According to r2SCAN+U, RuCoAcO₆ in P312 has a magnetic moment of 0.22 μ_B/atom.
According to HSE06, Mn₂La₂O₃Se₂ in I4/mmm has a computed direct band gap of 3.01 eV.